transition-state theory on RPBE//r2SCAN+rVV10 predicts that the etch step (*Ge)2(*SiF)SiF + HF(g) → (*Ge)2SiF2 + *SiHF (HF breaking the Si-Si dimer bond; Ge in place of two of the site's Si neighbours) on F-terminated Si(100)-(2×1), one F per dimer atom (cell area 1.18 nm²) (remark: r2SCAN+rVV10 missed its lab check on barriers) has a log10 of the reaction rate per free site (s⁻¹) from the gas at 1 Torr and 25 °C of -22.0, a log10 of the reaction rate per free site (s⁻¹) from the gas at 1 Torr and 250 °C of -11.2 and a log10 of the reaction rate per free site (s⁻¹) from the gas at 1 Torr and 600 °C of -5.3.